| Crystal | Space group | Case | Theory | Remark | Result |
|---|---|---|---|---|---|
| WZr2Hf2C5 | R-3m | +0.5% equibiaxial strain in (0001) | PBEsol | - | ε_zz (z normal to the (0001) plane) -0.329 % |
| TaCrTe4 | P2/m | - | rev-vdW-DF2 | - | average volume per atom 26.6 Å3/atom |
| TaSbO5 | Pm | - | PBEsol | - | calculated energy band gap 0.61 eV |
| ordered Ba0.5Ca0.5TiO3 | Imm2 | -2% equibiaxial strain in (001) | rigid-ion Morse (force field) | doubtful | ΔE vs. the undeformed cell 11.24 meV per atom; average in-plane stress (tensile positive) -7.633 GPa |